{"compound": "Cu(111) (clean surface)", "system": "N atom (bonded to 2 C and Si, and to Cu of the surface; one of 2 alike) of intact adsorbed SiMe2(NMe2)2, θ = 1.14 nm⁻²", "method": "r2SCAN+rVV10", "interatomic distance between bonded N and C atoms [Å]": 1.48, "interatomic distance between bonded N and Si atoms [Å]": 1.78, "adsorbate–surface N–Cu bond length [Å]": 2.32, "height relative to the topmost heavy atom of the surface before adsorption [Å]": 2.5}
{"compound": "surface reaction CH3CO_ads → CH2CO_ads + H_ads on single-crystal Ir(111)", "method": "harmonic transition-state theory on r2SCAN+rVV10//rev-vdW-DF2", "remark": "the same calculation in rev-vdW-DF2 missed its lab check on barriers", "log10 of the forward rate constant in s⁻¹ at 200 °C": 4.0, "log10 of the forward rate constant in s⁻¹ at 300 °C": 5.4, "log10 of the forward rate constant in s⁻¹ at 400 °C": 6.4, "base-10 logarithm of the per-site reverse rate constant in s⁻¹ at 300 °C and unit coverages": 6.3}
{"compound": "+2 charge state of the peroxide created when holes self-trap in amorphous 2:3:1 In-Ga-Zn oxide", "system": "charge +2, as a peroxide ion, with O bonded to Ga at 1.92 Å, Ga at 2.06 Å, In at 2.18 Å, and O bonded to Ga at 1.90 Å, In at 2.42 Å", "method": "r2SCAN", "remark": "a learned potential made the glass; the holes would rather be in the valence band", "d(O–O) [Å]": 1.525, "highest local vibrational mode frequency of the defect (harmonic, frozen host) [1/cm]": 825, "mean atoms-in-molecules (AIM) charge of that oxygen [e]": -0.72}
{"compound": "bare W(110) slab", "system": "reaction Hf(NEtMe)4 → C12H31HfN4* + H* (by C-H scission; Hf(NEtMe)4 = tetrakis(ethylmethylamido)hafnium) at a full inhibitor layer of acetic acid (bound by AcOH → C2H3O2* + ½ H2; 7.4 per nm²), less one molecule per cell,, 1.48 nm² of surface per supercell", "method": "r2SCAN+rVV10", "remark": "an unconfirmed saddle", "Bader partial charge on the reacting W atom in the transition-state structure [e]": 0.34, "Bader partial charge on the reacting C atom in the transition-state structure [e]": -0.24, "Bader partial charge on the reacting H atom in the transition-state structure [e]": -0.20}
{"compound": "Sn at the [1-210](10-11) STGB in hcp Ru (tilt axis [1-210], boundary plane (10-11))", "system": "areal solute density 1/0.66 nm⁻²", "method": "r2SCAN", "remark": "not checked against measurements", "energy change on moving the solute from a substitutional site in bulk Ru to its most stable site on either fracture surface [eV]": -2.69}
{"compound": "interstitial O in amorphous In-Ga-Zn oxide (In:Ga:Zn = 5:1:6)", "system": "at a site where it rests at charge 0 as a peroxide ion, with O bonded to Ga at 1.88 Å, In at 2.37 Å, and O bonded to Zn at 2.01 Å, Zn at 2.12 Å, In at 2.36 Å, Fermi level at the conduction band minimum, against ½O2", "method": "HSE06", "remark": "a learned potential made the glass; not checked against measurements, and a related check on crystals missed; one site in one model", "formation energy at charge 0 [eV]": 1.40}
{"compound": "the reaction CH3CH2CH* → CH3CH2C* + H* on Al-terminated Al3Ti(110)", "method": "r2SCAN+rVV10//rev-vdW-DF2", "remark": "the same calculation in rev-vdW-DF2 missed its lab check", "activation energy from the adsorbed reactant [eV]": 0.54}
{"compound": "gaseous ZnMe(SiH3)", "system": "name: methyl(silyl)zinc", "method": "r2SCAN-D4//ωB97X-D3(BJ)", "remark": "not checked against measurements; the ion is at best metastable", "adiabatic electron affinity (AEA) [eV]": 0.05, "anion VDE [eV]": 0.68}
{"compound": "the gas-phase dissociation CH2=CMeCOOMe⁺ → CH3C(CH2)CO2⁺ (as loosely held pieces) + CH3", "system": "parent molecule: methyl methacrylate", "method": "ωB97M-V//ωB97X-D3(BJ)", "remark": "not checked against measurements", "reaction energy for dissociation at 0 K [eV]": 3.37}
{"compound": "zinc-blende SiGe", "space_group": "F-43m", "system": "Fe on Si's site, an ordered alloy, net spin 5 μB at charge -1 and 4 μB at charge -2", "method": "r2SCAN", "remark": "one charge would lose its carrier to a band; such barriers missed their lab check, and real ones can be far lower", "classical electron capture barrier at charge -1 from the configuration coordinate diagram [eV]": 0.10, "non-radiative electron-capture barrier by Marcus theory, starting from charge state -1 [eV]": 0.10}
{"compound": "Mg-for-Zn substitution at the (10-10) 180° domain wall of wurtzite-structure ZnO", "system": "zigzag-type IDB*, defect charge state 0, defect coverage of one per 101 Å² of wall", "method": "LDA on r2SCAN+rVV10 geometries", "remark": "not checked against measurements", "energy of attraction between the defect and the domain wall (negative if they repel) [eV]": 0.013, "energy difference between the two domains (absolute value) [eV]": 0.000}
{"compound": "free-standing (100) slab of monoclinic (P21/c) HfO2 with 6 cation layers", "system": "2 O replaced by NH on each surface per 27 Å² cell", "method": "LDA on r2SCAN+rVV10 geometries", "remark": "not checked against measurements", "surface energy σ (mean of both faces, relative to the crystal and free NH3 and H2O at 0 K) [J/m²]": 2.86, "total energy referenced to the monoclinic (P21/c) bulk crystal and isolated NH3 and H2O at T = 0 K [meV per cation]": 810.1, "substitution energy relative to the clean slab, per O replaced by NH, with NH3 as reactant and H2O as by-product (negative if exothermic) [eV]": 0.703}
{"compound": "the gas-phase ion-pair formation e⁻ + Al(OiPr)2 → Al(OiPr)⁺ + OiPr⁻ + e⁻", "method": "r2SCAN-D4//ωB97X-D3(BJ)", "remark": "not checked against measurements", "thermodynamic threshold (T = 0 K) [eV]": 9.53}
{"compound": "diamond cubic elemental silicon", "space_group": "#227", "system": "substitutional Cd (CdSi), charge 0, spin 1, about C3v symmetry, nucleus: Si with 4 Si at 2.36 Å, 5.84 Å from the atom with the most spin, mean of 6 alike", "method": "DD-PBE0 on HSE06 geometries", "remark": "the ground state is unsure", "spin density integrated over the atom's Voronoi cell [electrons]": 0.016}
{"compound": "gas-phase reaction CH3CH2OH + Si(O)(OSiH3)3 → CH2CH2OH + Si(OH)(OSiH3)3", "system": "second reactant: a molecular model of a non-bridging oxygen, which is an Si-O radical; surface modeled: silica", "method": "ωB97X-D3(BJ)", "entropy of reaction at 298 K and 1 bar [J/(mol K)]": 4.0, "zero-point vibrational energy contribution to the heat of reaction [kJ mol⁻¹]": -8.0}
{"compound": "gas-phase reaction GeMe3(iBu) → GeMe3 + iBu", "method": "a collision-limit estimate on ωB97M(2)//PBE0-D3(BJ)", "remark": "not checked against measurements", "upper-bound log10 k(p→∞) at 200 °C, with k in s⁻¹": -16.6, "upper-bound log10 k(p→∞) at 300 °C, with k in s⁻¹": -10.2, "upper-bound log10 k(p→∞) at 400 °C, with k in s⁻¹": -5.7}